Computed values

At the r2SCAN-D4//ωB97X-D3(BJ) level, the gas-phase ion-pair formation e⁻ + GaMe(NMe2)2 → Ga(NMe2)2⁺ + CH3⁻ + e⁻ (remark: not checked against measurements) shows a thermochemical reaction threshold ΔE(0 K) of 9.44 eV. At the B2GP-PLYP-D3(BJ)//ωB97X-D3(BJ) level, the gas-phase ion-pair formation e⁻ + ZnCl2(SMe2) → ZnCl2⁻ + Me2S⁺ + e⁻ (remark: not checked against measurements) shows a thermochemical reaction threshold ΔE(0 K) of 8.24 eV. According to r2SCAN-D4//ωB97X-D3(BJ), dissociative ionization of gaseous CCl₃O into COCl₂ + Cl⁺ + 2 e⁻ by electron impact (parent molecule: trichloromethoxy radical) (remark: not checked against measurements) has a thermochemical reaction threshold ΔE(0 K) of 12.56 eV. At the r2SCAN-D4//ωB97X-D3(BJ) level, the dissociative attachment of a free electron to SbCl₅ (gas phase, products SbCl₄⁻ and Cl) (remark: not checked against measurements) shows a thermochemical reaction threshold ΔE(0 K) of -2.02 eV. According to B2GP-PLYP-D3(BJ)//ωB97X-D3(BJ), dissociative electron attachment to gas-phase TiF₂ yielding F⁻ and TiF (remark: not checked against measurements) has a thermochemical reaction threshold ΔE(0 K) of 3.10 eV. According to B2GP-PLYP-D3(BJ)//ωB97X-D3(BJ), the gas-phase ion-pair formation e⁻ + CH3C≡CH → CH2C≡CH⁺ + H⁻ + e⁻ (parent molecule: propyne) (remark: not checked against measurements) has a thermochemical reaction threshold ΔE(0 K) of 11.90 eV. According to PBE0-D3(BJ)//ωB97X-D3(BJ), the gas-phase dissociative ionization e⁻ + Ge(SMe)4 → Ge(SMe)3 + SMe⁺ + 2 e⁻ (remark: not checked against measurements) has a thermochemical reaction threshold ΔE(0 K) of 12.15 eV. According to B2GP-PLYP-D3(BJ)//ωB97X-D3(BJ), the gas-phase dissociative ionization e⁻ + THF → C4H7O (SMILES [CH]1CCCO1) + H⁺ + 2 e⁻ (parent molecule: tetrahydrofuran) (remark: this method's mean absolute error is over its lab check's limit) has a thermochemical reaction threshold ΔE(0 K) of 17.42 eV. According to B2GP-PLYP-D3(BJ)//ωB97X-D3(BJ), the gas-phase ion-pair formation e⁻ + Ir(MeCp)(cod) → Ir(MeCp)⁻ + cod⁺ + e⁻ (cod: 1,5-cyclooctadiene) (remark: not checked against measurements) has a thermochemical reaction threshold ΔE(0 K) of 13.12 eV. At the PBE0-D3(BJ)//ωB97X-D3(BJ) level, the gas-phase dissociative electron attachment e⁻ + CF3OCHF2 → CF3OCF2⁻ + H (parent molecule: difluoromethyl trifluoromethyl ether) (remark: not checked against measurements) shows a thermochemical reaction threshold ΔE(0 K) of 2.27 eV. At the CCSD(T)//ωB97X-D3(BJ) level, dissociative ionization of gas-phase MoO₂(NH₂) by electron impact to give MoO(NH₂)⁺ + O + 2e⁻ (remark: not checked against measurements; some of this molecule's thresholds have a large triples correction) shows a thermochemical reaction threshold ΔE(0 K) of 14.35 eV. At the PBE0-D3(BJ)//ωB97X-D3(BJ) level, the gas-phase ion-pair formation e⁻ + SrMe → Sr⁺ + CH3⁻ + e⁻ (remark: not checked against measurements) shows a thermochemical reaction threshold ΔE(0 K) of 7.22 eV. According to B2GP-PLYP-D3(BJ)//ωB97X-D3(BJ), the gas-phase dissociative electron attachment e⁻ + B(CH2tBu)Cl2 → BCl2 + CH2tBu⁻ (remark: not checked against measurements) has a thermochemical reaction threshold ΔE(0 K) of 4.30 eV. According to ωB97M-V//ωB97X-D3(BJ), the gas-phase dissociative electron attachment e⁻ + AlMe2(tBu) → AlMe2 + tBu⁻ (remark: not checked against measurements) has a thermochemical reaction threshold ΔE(0 K) of 3.18 eV. At the PBE0-D3(BJ)//ωB97X-D3(BJ) level, dissociative ionization of gaseous WO₂S into WOS + O⁺ + 2 e⁻ by electron impact (remark: not checked against measurements; a ground state's spin is unsure) shows a thermochemical reaction threshold ΔE(0 K) of 20.13 eV. At the CCSD(T)//ωB97X-D3(BJ) level, dissociative ionization of gaseous TiOCl into TiO + Cl⁺ + 2 e⁻ by electron impact (remark: not checked against measurements; some of this molecule's thresholds have a large triples correction) shows a thermochemical reaction threshold ΔE(0 K) of 17.53 eV.